With SevenNet-0 (machine-learned potential), we obtain for Ti5SnC6 (C2/m) a K0 of 235 GPa.
Calculations on ordered Ta₀.₅Nb₀.₅Co₂ (R-3m) with MACE-MPA-0 (machine-learned potential) yield a K0 of 239 GPa.
With PET-OMat-S+D3(BJ) (machine-learned potential), we obtain for Sc₂GaAlN₄ (P4/mmm) a K0 of 209 GPa.
With PET-OMAD-S+D3(BJ) (machine-learned potential), we obtain for SbScSe₂Te (R3m) a K0 of 51 GPa.
Calculations on Ga₄PAsSb₂ (Cm) with MACE-MPA-0 (machine-learned potential) yield a K0 of 56 GPa.
With PBE, we obtain for MnCoO₃ (R-3) a K0 of 184 GPa.
Calculations on cinnabar-type CdTe (P3₁21) with MACE-MPA-0 (machine-learned potential) yield a K0 of 42 GPa. In the lab, CdTe (zincblende, F-43m) shows a bulk modulus of 42 GPa.
With SevenNet-0 (machine-learned potential), we obtain for Nb₇Pt₆ (R-3m) a K0 of 206 GPa.
With PET-OMat-S (machine-learned potential), we obtain for CoCaCr₄O₈ (F-43m) (remark: not the ground state) a K0 of 156 GPa.
With PET-OMAD-S (machine-learned potential), we obtain for Li2TaSbO6 (P4/m) a K0 of 154 GPa.
Calculations on TaRhCo2 (P4/mmm) with PBEsol yield a K0 of 278 GPa.
With PBEsol, we obtain for B₂NP (P3m1) a K0 of 224 GPa.
With PBEsol, we obtain for Zn₂GaAl₃O₈ (R-3m) a K0 of 198 GPa.
Calculations on zinc-blende GaSb (F-43m) with vdW-DF-cx yield a K0 of 50 GPa. As measured, GaSb (F-43m) has a bulk modulus of 57 GPa (zincblende).
With EAM (force field), we obtain for Au (Fm-3m) a K0 of 167 GPa. When Au (Fm-3m) is measured, the bulk modulus is 167 GPa.
Calculations on HfTi₂WO₈ (Imm2) with MACE-MPA-0 (machine-learned potential) yield a K0 of 186 GPa.
With MACE-MPA-0 (machine-learned potential), we obtain for GdLaRu₄Si₄ (Cmmm) a K0 of 126 GPa.
Calculations on GeO2 (Pa-3) with PBEsol yield a K0 of 257 GPa. When GeO2 (rutile, P42/mnm) is measured, the bulk modulus is 265 GPa.
Calculations on Al4PAs2Sb (Pmm2) with r²SCAN yield a K0 of 73 GPa.
With PBEsol, we obtain for BAlP₂ (P3m1) a K0 of 108 GPa.
Calculations on Al₄PAsSb₂ (P3m1) with PBEsol yield a K0 of 63 GPa.
With PET-OMat-S (machine-learned potential), we obtain for ordered ZnS₀.₆₂₅Se₀.₃₇₅ (P3m1) a K0 of 63 GPa.
Calculations on CeTiO₂S (P4/mmm) with MACE-MPA-0 (machine-learned potential) yield a K0 of 155 GPa.
Calculations on Si₁₅C (Amm2) with SevenNet-0 (machine-learned potential) yield a K0 of 87 GPa.
With LDA, we obtain for CuAl₃ (Pm-3m) a K0 of 105 GPa.
With PET-MAD-S 1.6 (machine-learned potential), we obtain for HfSi4C5 (I-4) a K0 of 204 GPa.
Calculations on TiSiO₄ (Cmmm) with PBEsol yield a K0 of 256 GPa.
With MACE-MPA-0 (machine-learned potential), we obtain for Fe₂PtNi₉ (P4/mmm) a K0 of 212 GPa.
With PET-OMat-S (machine-learned potential), we obtain for TaNbC2 (P-6) a K0 of 246 GPa.
With MACE-MPA-0 (machine-learned potential), we obtain for Mn₃CoNi₄ (Cmmm) (remark: doubtful: it relaxed to a cell whose proportions differ from the given one's by over 8%) a K0 of 133 GPa.
Calculations on YInN₂ (P4/mmm) with PBE yield a K0 of 151 GPa.
With PBEsol, we obtain for Ru (Fm-3m) a K0 of 343 GPa. Experiment gives Ru (P63/mmc) a bulk modulus of 316 GPa.